1. orthorhombic Pt4Pd3 (Immm, #71): v2-sregTM calculated VBM–CBM gap 0.0 eV
2. orthorhombic Mg5Sc6Al (Cmmm, #65): r²SCAN DOS within ~0.4 eV of EF 0.885 states/eV per atom
3. rhombohedral Ba2BiTaO6, La on the Ta site, 1 in 4: r2SCAN+D3(BJ)-ATM maximum site-projected spin moment 0.203 μ_B
4. zinc-blende InSb, Gd on the In site, 1 in 16: GGA-PBEsol calculated electronic gap between occupied and empty levels 0.000 eV
5. monoclinic ZrTa3Ir4Si4 (Pm, #6), neutral Ir-site vacancy (site 3 of 4), 24-atom cell, from the pure elements: r2SCAN+D3(BJ) formation energy 3.1 eV
6. tetragonal BaSc2As2 (I4/mmm, #139), (100) face, 4.4 Å film: r²SCAN surface energy 0.8 J/m^2
7. CaPd2Au4 (I4/mmm), Zn substituting for Pd, 1 in 8: r2SCAN+SOC (remark: doubtful: it includes the strain energy of another functional's geometry) substitution energy E_sub -0.6 eV
8. B2 CoGa (Pm-3m), Rh substituting for Ga, 1 in 16: r²SCAN DOS within ~0.4 eV of EF 0.655 states/eV per atom
9. Pd5Au2Sb (I4/mmm), (100) surface, 4.1 Å film: r²SCAN mean NN distance 2.696 Å, film thickness t from the outermost nuclear positions 2.472 Å, shortest interatomic distance 2.600 Å
10. trigonal Zn4Ge4Te3Se (P3m1, #156): DFT-LDA DOS within ~0.4 eV of EF 0.368 states/eV per atom
11. LaPt, (110) film, about 13 Å thick: HISS DOS within ~0.2 eV of EF 0.477 states/eV per atom
12. monoclinic AlIn2GaSe2S2 (Cm, #8): PET-MAD-S 1.6+D3(BJ) (machine-learned potential) (remark: doubtful: the cell and its end members may not have kept one structure) mixing enthalpy with respect to Cm In3GaSe2S2 and Cm Al3GaSe2S2 -4.369 meV/atom
13. TaNbMnB4 (Imm2), (010) surface, 4.8 Å film: HSE net magnetic moment μ 0.5 μB/atom
14. trigonal Pd2In3 (P-3m1, #164), (11-20) face, 6.8 Å film: HSE calculated VBM–CBM gap 0.0 eV
15. monoclinic La3Pt3InGaSn (Pm, #6): r²SCAN K0 97 GPa
16. hexagonal YbCuSb (P6_3/mmc, #194), neutral Yb-site vacancy, 24-atom cell, from the pure elements: r²SCAN (remark: doubtful) formation energy 2.5 eV
17. Mg2Si (Fm-3m), Nb substituting for Mg, 6.25% Nb: r²SCAN (remark: doubtful: the moment doesn't fit the electron count, so bands are partly filled on this k-mesh) total magnetic moment per cell 2.786 μ_B, maximum site-projected spin moment 1.421 μ_B
18. tetragonal Ir3Ni (I4/mmm, #139), (100) face, 7.5 Å film: HSE (remark: doubtful: it includes the strain energy of another functional's geometry) surface energy 3.1 J/m^2
19. WMoSeTe3 (Pmn21), sheet, 2 layers: HSEsol calculated VBM–CBM gap 1.2 eV
20. orthorhombic MnZnSnSe4 (Imma, #74), Li on the Zn site, 1 in 4: PBEsol+DMFT largest long-lived d-shell local moment in the paramagnetic state 4.416 μ_B, largest unscreened (instantaneous) d-shell local moment 4.469 μ_B
21. trigonal CrWCN (P3m1, #156): optB86b-vdW DOS within ~0.2 eV of EF 0.531 states/eV per atom, ⟨vF⟩ 3.456 10⁵ m/s
22. monoclinic Mo4S2Se5Te (Pm, #6), vanadium on the Mo site (next to 2 S, 3 Se and 1 Te), 1 in 16: rVV10 substitution energy E_sub -0.1 eV
23. ZnW2Cu12 (C2/m): GGA-PBEsol DOS within ~0.4 eV of EF 0.424 states/eV per atom, mixing enthalpy with respect to R-3m WCu4 and R-3m ZnCu4 8.221 meV/atom
24. monoclinic K2RuBr6 (C2/m, #12), neutral Br-site vacancy (2-fold site), 36-atom cell: r²SCAN calculated widest band gap in the vicinity of the Fermi level 0.229 eV, calculated electronic gap between occupied and empty levels 0.000 eV